Computed values

According to PET-OMAD-S (machine-learned potential), Sr2ZnCd3Ge2Si2 (space group C2) (remark: doubtful: the cell and its end members may not have kept one structure) has an excess enthalpy over a mechanical mixture of I4mm SrZn2GeSi and I4mm SrCd2GeSi of 10.15 meV per atom.